Compound & System & Method & Remark & Adsorption energy before reaction (negative if bound) [eV] & Reaction energy (from the separated reactants to the product) [eV] \\
\hline
bare Ge(001)-2×1 surface & reaction PH3(g) → PH2* + H* (dissociative adsorption) at the two atoms of one dimer (bare Ge and bare Ge), slab model with a 2.56 nm² lateral cell & HSE06-D3(BJ)//r2SCAN+rVV10 & not checked against measurements & -1.13 & -1.61 \\